First-principles data

Formula  Theory  Remark  Rate per path of descending the step by a hop (25 °C) [s⁻¹]  Rate per path of descending the step by a hop (100 °C) [s⁻¹]  Rate per path of descending the step by a hop (250 °C) [s⁻¹]  Rate per path of descending the step by a hop (400 °C) [s⁻¹]
single Sb atom adsorbed at the B step edge (triangular microfacet) of Hf(0001)  transition-state theory on RPBE with PBEsol's prefactor  the same calculation in r2SCAN+rVV10 missed its lab check on barriers; the program warned about an electronic state  86  9200  1.9e+06  3.7e+07
isolated Sb adatom at the A-type step (square microfacet) of Ir(111)  transition-state theory on RPBE with r²SCAN+rVV10's prefactor  the same calculation in r2SCAN+rVV10 missed its lab check on barriers  1.7e+09  7e+09  3.5e+10  8.6e+10
Al/Al(111), single adatom at an A-type step with alternating Al and Ag edge atoms  transition-state theory on PBEsol with r²SCAN+rVV10's prefactor  the same calculation in r2SCAN+rVV10 missed its lab check on barriers; the adatom is metastable, as it's lower once it enters or rearranges the surface; the added element's arrangement is assumed  6.1e+07  5e+08  5.6e+09  2.1e+10
isolated Co adatom at the A-type step (square microfacet) of Pd(111)  transition-state theory on RPBE with PBEsol's prefactor  the same calculation in r2SCAN+rVV10 missed its lab check on barriers; the adatom is metastable, as it's lower once it enters or rearranges the surface; the slab's magnetism may be an artefact  4500  270000  2.8e+07  3.8e+08
a single Ag adatom at a B step (with a triangular microfacet) of Ti(0001)  transition-state theory on r²SCAN+rVV10 with PBEsol's prefactor  this method missed its lab check on barriers  17  2300  640000  1.4e+07
a single Co adatom at an A step (with a square microfacet) of Au(111)  transition-state theory on RPBE with r²SCAN+rVV10's prefactor  the same calculation in r2SCAN+rVV10 missed its lab check on barriers  1.4e+06  2.6e+07  7.5e+08  4.8e+09
Bi monomer at a close-packed step on Rh(100)  transition-state theory on r²SCAN+rVV10 with PBEsol's prefactor  this method missed its lab check on barriers; the program warned about an electronic state; the slab's magnetism may be an artefact  8.3e-11  2.6e-06  0.34  230
isolated In adatom at the A-type step (square microfacet) of Co(0001)  transition-state theory on RPBE  the same calculation in r2SCAN+rVV10 missed its lab check on barriers  3.5e+06  3.8e+07  5.7e+08  2.6e+09
isolated Co adatom at the A-type step (square microfacet) of Zr(0001)  transition-state theory on r²SCAN+rVV10 with PBEsol's prefactor  this method missed its lab check on barriers; functionals disagree on its spin; the slab's magnetism may be an artefact; the prefactor is assumed, and may be tenfold off  4.1e+08  2.5e+09  2e+10  6.2e+10
isolated Hf adatom at the A-type step (square microfacet) of Ni(111)  transition-state theory on RPBE  the same calculation in r2SCAN+rVV10 missed its lab check on barriers  3.8e-05  0.073  400  48000
Bi monomer at a close-packed step on Pt(100)  transition-state theory on r²SCAN+rVV10  this method missed its lab check on barriers; the program warned about an electronic state  2.5e-08  0.00024  8.6  2800
single Al atom adsorbed at the B step edge (triangular microfacet) of Ag(111)  transition-state theory on PBEsol with r²SCAN+rVV10's prefactor  the same calculation in r2SCAN+rVV10 missed its lab check on barriers; the adatom is metastable, as it's lower once it enters or rearranges the surface  54000  2e+06  1.2e+08  1.2e+09
lone Os adatom at an A-type step edge on the Os(0001) surface  transition-state theory on PBEsol with r²SCAN+rVV10's prefactor  the same calculation in r2SCAN+rVV10 missed its lab check on barriers  7.5e-08  0.00071  24  7900